According to DFT (r2SCAN), Sr2Al7 (P-3m1) has a states at the Fermi level per eV per atom of its element (Sr 4d) of 0.50 and a states at the Fermi level per eV per atom of its element (Al 3p) of 0.30.

According to DFT (r2SCAN), Ti8InSb2 (C2/m) has a states at the Fermi level per eV per atom of its element (Ti 3d) of 0.67, a states at the Fermi level per eV per atom of its element (In 5s) of 0.005, a states at the Fermi level per eV per atom of its element (In 5p) of 0.12, a states at the Fermi level per eV per atom of its element (Sb 5s) of 0.009 and a states at the Fermi level per eV per atom of its element (Sb 5p) of 0.094.